Computed values

Al₃CuRu₂ (space group No. 6), on the lattice of Ag2CuAl3 / HSE06 / calculated band gap: 0.00 eV
S₂Sc₃Se₂ (space group No. 12), +1% biaxial strain in the (001) plane / HSE06 / lowest optical phonon at the zone centre (negative if imaginary): 101.3 cm⁻¹
Pb3CdTe4 (space group Pmmm), -2% biaxial strain in the (001) plane / PBEsol (remark: without LO-TO splitting) / top optical phonon: 115 cm-1
SnTaZr₂ (space group No. 63) / r²SCAN / density: 9.526 g/cm³ / mean distance to the nearest neighbour: 2.930 Å / lattice constant a: 6.643 Å / lattice constant b: 10.12 Å / lattice constant c: 5.000 Å / mean distance from the Zr site to its 12 nearest neighbours: 3.121 Å
AlAsCdS (space group No. 160), on the lattice of CdGaAsS / LDA (remark: without LO-TO splitting) / top optical phonon: 408 cm-1
kesterite-type copper zinc tin sulphide, +1.2% biaxial strain in the (001) plane / PBEsol (remark: doubtful: the gap is so narrow that the bands may be crossed or inverted) / calculated smallest direct gap: 0.050 eV
AsCsHK (space group No. 156) / r²SCAN / energy of formation: -0.43 eV/atom
Al₅In (space group No. 123) / HSE06 / density of states within about 0.2 eV of the Fermi level: 0.338 states/eV per atom
Li₂PtSb (space group No. 216) / PBEsol / density of states within about 0.2 eV of the Fermi level: 0.300 states/eV per atom / mean Fermi velocity: 8.319 10⁵ m/s / Drude plasma energy (mean over directions): 6.124 eV / resistivity times mean free path, ρλ (mean over directions): 11.48 10⁻¹⁶ Ω m²
AuNiSn (space group No. 139), -1.5% uniaxial strain along [100] / r2SCAN+rVV10 / volume: 16.9 Å³/atom
SnGeSeTe (space group R3m), +3% biaxial strain in the (0001) plane / mBJ / calculated smallest direct gap: 0.657 eV
Sr4Mg2Sb3As (space group Cm) / PBEsol / bulk modulus: 37 GPa